Computed values

| crystal | symmetry | case | theory | result |
|---|---|---|---|---|
| Al3 As6 B1 Ga2 | Cm | (010) biaxial strain, ε = +1.2% | PET-OMAD-S (machine-learned potential) | E(ε) − E(0) 2.897 meV/atom; average of the two in-plane principal stresses (tension taken as positive) 1.813 GPa |
| Mg₃Y₂O₆ (magnesium yttrium oxide) | R3m | - | DFT (PBEsol) | mean atomic volume 13.6 Å³/atom |